{"compound": "crystalline germanium (Fd-3m) with 6.8×10²⁰ cm⁻³ of zinc impurities occupying 1.56% of the lattice sites", "system": "periodic arrangement of neutral dopant atoms, undoped bulk r2SCAN cell dimensions, without spin-orbit coupling, E_CBM evaluated at L", "method": "LAK on r2SCAN geometries", "remark": "not checked against measurements", "shift of the lowest split CBM level upon doping [eV]": 0.058, "Bloch spectral weight of the lowest-lying level of the split CB edge [%]": 84, "change in energy on doping of the second-lowest level arising from the conduction band edge splitting [eV]": 0.275, "unfolded spectral weight of the second-lowest component of the split conduction band minimum [%]": 11}
{"compound": "Cl on O's site in amorphous In-Ga-Zn oxide (In:Ga:Zn = 1:4:1)", "system": "mean over sites", "method": "DD-PBE0 + transition-state theory with r2SCAN prefactors", "remark": "a learned potential made the glass; not checked against measurements; a lower hop is often missed; one hop doesn't show how mobile it is", "log₁₀ of the minimum-barrier Cl site-to-site hop rate (per s), charge +1, at 100 °C": -11.4, "log₁₀ of the minimum-barrier Cl site-to-site hop rate (per s), charge +1, at 250 °C": -4.4, "log₁₀ of the minimum-barrier Cl site-to-site hop rate (per s), charge +1, at 400 °C": -0.5}
{"compound": "cubic Cu", "space_group": "Fm3̄m, No. 225", "system": "brittle cleavage along a (111) sheet of Sn solutes occupying Cu lattice sites, tin sheet concentration 2.01/nm², equivalent to 1 in every 9 primitive planar cells, neutral supercell, split at an interlayer distance of 2.06 Å", "method": "PBEsol on rescaled r2SCAN geometries", "remark": "the same calculation in r2SCAN missed its lab check", "change in relaxed work of separation per Sn atom (bulk-to-surface segregation energy, negative if embrittling) [eV]": -1.45, "relative change in relaxed cleavage energy compared with the pristine crystal [%]": -14.3}
{"compound": "sapphire (Al₂O₃)", "system": "Zr-C pair (Zr_Al–C_O), charge 0, spin 1/2, about C1 symmetry, nucleus: Zr with 5 O at 2.00 to 2.18 Å and 1 C at 2.04 Å, part of the defect, 2.04 Å from the atom with the most spin", "method": "DD-PBE0 on HSE06 geometries", "remark": "the isotropic part lacks core polarization", "⁹¹Zr dipolar hyperfine term T (A∥ = a_iso + 2T) [MHz]": -23.7}
{"compound": "β-Ga2O3", "space_group": "C2/m", "system": "Be on Ga's site next to a vacancy of O, on the Ga site with 6 O neighbours at a mean 2.00 Å and the O site with 3 Ga neighbours at a mean 1.87 Å, net spin 1 μB at charge 0 and 0 μB at charge -1, in a metastable form at charge 0", "method": "hybrid DFT (HSE06)", "remark": "one charge is never the lowest (negative U); the host also self-traps holes; such barriers missed their lab check, and real ones can be far lower", "activation barrier for capture of a hole at charge -1, Marcus model [eV]": 0.20}
{"compound": "amorphous In-Ga-Zn oxide (In:Ga:Zn = 1:2:1)", "system": "Ga atom (with a share of the trapped electrons; neighbours O at 1.88, 1.89 and 1.92 Å; nearest metal Zn at 2.35 Å; 3.81 Å from the defect) at interstitial H (charge -1; as a hydroxyl; nearest metals Ga at 2.2 Å, Zn at 2.4 Å, Zn at 2.5 Å, Ga at 2.5 Å and Zn at 2.6 Å)", "method": "DFT (r2SCAN)", "remark": "not checked against measurements; a learned potential made the glass; metals trap two of the electrons, and in HSE06 such forms are almost never as stable as charge +1; includes a lasting rearrangement of the glass; without the cell's charged background, about 0.2 eV higher per unit of positive charge; with the core hole its sign may differ", "initial-state Ga 1s core-level binding energy shift relative to the Ga average in the defect-free film [eV]": -0.65, "initial-state Ga 1s core-level shift (CLS) from the same atom's binding energy in the pristine structure [eV]": -0.83}
{"compound": "initially bare Si(100), with buckled dimers (p(2×2)), then modified (added HBr: 0.8 per nm²)", "system": "recoil ejection of SiBr from the surface, kick along the outward normal to the group SiBr as a whole, which has 3 Si-Si bonds to the surface and whose Si lies 2.09 Å below the highest atom, 1.18 nm² cell at 0 K, one trajectory after a recoil of 17.86 eV", "method": "r2SCAN molecular dynamics", "max. SiBr restoring force [eV/Å]": 4.48, "Δz of SiBr at F_max [Å]": 1.12, "angle between the SiBr velocity and the surface normal at the moment of escape [°]": 11, "translational kinetic energy of SiBr parallel to the surface at the moment of escape [eV]": 0.23, "ro-vibrational KE of SiBr upon detachment from the surface [eV]": 0.00, "slab kinetic energy as SiBr clears the surface [eV]": 0.78}
{"compound": "monoclinic HfO₂", "space_group": "P2₁/c, No. 14", "system": "O-Ti pair (Oᵢ–Ti_Hf), charge -1, spin 1/2, about C1 symmetry, nucleus: Hf with 8 O at 2.06 to 2.31 Å, 2.18 Å from the atom with the most spin", "method": "PBEsol on HSE06 geometries", "remark": "this charge is never the stable one", "N↑ − N↓ in the atom's Voronoi cell [electrons]": -0.009}
{"compound": "h-BN", "space_group": "P63/mmc", "system": "N on B's site next to a vacancy of B, at the measured lattice, charge 0, spin 1/2, about Cs symmetry, nucleus: N with 2 B at 1.39 Å, with the most spin", "method": "hybrid DFT (HSE06)", "isotropic hyperfine parameter A_iso of ¹⁴N [MHz]": 107, "axial part b of the ¹⁴N hyperfine interaction (A∥ = a_iso + 2b) [MHz]": 25.0, "¹⁴N nuclear quadrupole coupling constant [MHz]": 1.30, "quadrupolar asymmetry parameter ηQ": 0.47, "N↑ − N↓ in the atom's Voronoi cell [electrons]": 0.507, "spin-up minus spin-down s occupation in the atom's PAW sphere [electrons]": 0.043}
{"compound": "reactant complex of the gas-phase ligand exchange Cu(acac)2 + Al(C2H5)3 → Cu(C2H5)(acac) + Al(C2H5)2(acac)", "system": "doublet; acac: acetylacetonate", "method": "r2SCAN-D4//ωB97X-D3(BJ)", "remark": "not checked against measurements", "enthalpy at 298 K with respect to the infinitely separated reactants [kJ mol⁻¹]": -95.5}
{"compound": "gaseous TiH(NHMe)3", "system": "name: hydridotris(methylamido)titanium", "method": "binary-encounter-Bethe (BEB) theory on G0W0 levels//ωB97X-D3(BJ)", "remark": "not checked against measurements", "electron-impact TICS at 10 eV [Å²]": 0.489, "electron-impact TICS at 12 eV [Å²]": 1.71, "electron-impact TICS at 15 eV [Å²]": 4.08, "electron-impact TICS at 20 eV [Å²]": 8.96, "electron-impact TICS at 30 eV [Å²]": 15.7, "electron-impact TICS at 50 eV [Å²]": 21.1}
{"compound": "reaction intermediate of Pt(CH₃)₂(CO)₂(g) + Si₂H₆(g) → Pt(SiH₃)(CH₃)(CO)₂(g) + SiH₃CH₃(g)", "system": "S = 0, has the new Pt–Si bond and the Pt–C bond to be cleaved, lacks the other reacting bonds", "method": "r2SCAN-D4//ωB97X-D3(BJ)", "remark": "not checked against measurements", "enthalpy at 298 K with respect to the infinitely separated reactants [kJ mol⁻¹]": -9.6}
{"compound": "reaction Al(CH3)3* → Al(CH3)2* + CH3* on Al/Ni-terminated NiAl(110) precovered with 3.0 Me-amd per nm²", "system": "1.64 nm² cell, Me-amd: N,N'-dimethylacetamidinate", "method": "rev-vdW-DF2", "remark": "this method missed its lab check on clean surfaces' barriers; the saddle has no imaginary mode on a rigid slab; it binds differently on the clean surface; the clean surface's cell may differ in width", "TS energy shift, covered minus clean surface, gas-referenced [eV]": 1.45}
{"compound": "reaction H2* → 2 H* on Si-terminated IrSi(011) (axes b < a < c) precovered with 8.9 Cl per nm²", "system": "in-plane cell area 1.57 nm²", "method": "RPBE//rev-vdW-DF2", "remark": "it binds differently on the clean surface; the clean surface's value is doubtful", "TS energy shift, covered minus clean surface, gas-referenced [eV]": -0.25}
{"compound": "a-InGaO (In:Ga = 2:1)", "system": "O atom (bonded to 2 In and 1 Ga; 3.02 Å from the defect) at an O vacancy (charge 0; the missing O was bonded to 2 In and 1 Ga; nearest metals In at 1.7 Å, Ga at 1.9 Å, In at 2.4 Å, In at 3.4 Å and In at 3.4 Å)", "method": "DFT (r2SCAN)", "remark": "not checked against measurements; a learned potential made the glass; it may ionize in a larger cell; with the core hole its sign may differ", "initial-state O 1s core-level binding energy shift relative to the O average in the defect-free film [eV]": -0.50, "initial-state O 1s core-level shift (CLS) from the same atom's binding energy in the pristine structure [eV]": 0.19}
{"compound": "bare TiC(100)", "system": "ordered monolayer of the amine C4H11N (R-NH2 → RNH2*, R = butyl), 3.57 molecules per nm², 1 per cell", "method": "BEEF-vdW on rev-vdW-DF2 geometries", "remark": "not checked against measurements", "ΔE_rxn per molecule (vs uncoated surface + gas, negative if favourable) [eV]": -0.75, "φ (uncoated substrate) [eV]": 4.65}
{"compound": "oxidation of the Si-Si bond in the silicon cluster model SiH₂(SiH₃)-SiH₃ by H₂O₂ in aqueous solution", "system": "stepwise oxidative pathway, 1 M etchant, 2 added explicit waters", "method": "r2SCAN-D4/SMD//B3LYP-D4", "remark": "this method missed its lab check; the change with temperature is unreliable", "log10(k_Eyring/s⁻¹) per bond at 80 °C with 1 mol/L etchant": -5.8}
{"compound": "protonolysis reaction ZrF₄ + CH₃CH(CH₃)OH → Zr(CH₃CH(CH₃)O)F₃ + HF in the gas phase", "method": "ωB97M-V//ωB97X-D3(BJ)", "remark": "this method missed its lab check on activation energies; the saddle lies below the separated products", "H(TS) − H(separated reactants) at 298 K on the singlet (S = 0) surface [kJ mol⁻¹]": -10.6}
{"compound": "Cl-covered Si₀.₅Ge₀.₅(100)(2×1) (two Cl per dimer, one on each atom)", "system": "one impact of a neutral 25 eV Xe atom, 0° incidence, line of flight 0.53 Å from Cl located 2.0 Å above the top and 1.22 Å from Ge located at the top, surface temperature 0 K", "method": "r2SCAN molecular dynamics", "remark": "the slab is thin for this impact; one trajectory, not a mean", "kinetic energy of the atoms remaining in or on the target in the last MD frame (715 fs) [eV]": 4.55, "potential energy change at the end of the simulation (715 fs) [eV]": 9.58, "energy dissipated by the damping representing the surrounding solid by the end of the 715 fs run [eV]": 9.03}
{"compound": "amorphous SiO2 with 1.4 free OH per nm²", "system": "ligand transfer O* + WOF4 → O-WOF3* + F*, which hands F to a top Si atom (originally bonded to 4 O), 1.45 nm² cell", "method": "r2SCAN+rVV10", "remark": "one patch of a glass that a learned potential made; the site is in a strained three-membered ring; the surface is metastable, as it has a lower form", "d(F–Si) of the new bond in the product [Å]": 1.60, "d(W–O) of the new bond in the product [Å]": 1.85}
{"compound": "orthorhombic Mo₂C", "space_group": "Pbcn, No. 60", "system": "Nb diffusing by the vacancy mechanism, on the Mo site, paired with a V_Mo, axes a < c < b", "method": "DFT (r2SCAN)", "remark": "this method missed its lab check", "Q at fixed vacancy concentration [eV]": 2.53}
{"compound": "gaseous SiF3(Me-amd)", "system": "name: (N,N'-dimethylacetamidinato)trifluorosilane", "method": "G0W0@ωB97X-D3(BJ)//ωB97X-D3(BJ)", "IE of occupied level 1, numbered from the top with degenerate levels merged [eV]": 9.2, "IE of occupied level 2, numbered from the top with degenerate levels merged [eV]": 11.6, "IE of occupied level 3, numbered from the top with degenerate levels merged [eV]": 12.8, "IE of occupied level 4, numbered from the top with degenerate levels merged [eV]": 12.8, "IE of occupied level 5, numbered from the top with degenerate levels merged [eV]": 13.8, "IE of occupied level 6, numbered from the top with degenerate levels merged [eV]": 14.0}
{"compound": "AlAs", "system": "Te-C pair (Te_As–C_As), charge 0, Cs symmetry, local vibrational mode: the 12th highest of 13 found about its light atoms, mostly of atoms other than the defect's C, in a phonon gap", "method": "DFT (r2SCAN)", "remark": "its lab check passed, but had no case like this; further local modes may be missing", "¹²C→¹³C isotope shift of the harmonic frequency for the defect's C atom [1/cm]": -1.1}
{"compound": "cubic Mo₃Si", "space_group": "Pm3̄n, No. 223", "system": "W atom occupying a Mo lattice site (W_Mo), rich limits from the elemental reference phases or the onset of spontaneous vacancy formation, neglecting secondary compound phases", "method": "RPBE on r2SCAN geometries", "remark": "not checked against measurements", "defect formation energy of dissolved W, Mo-rich chemical potentials, bulk W reference [eV]": 0.34, "defect formation energy of dissolved W, Si-rich chemical potentials, bulk W reference [eV]": -0.06}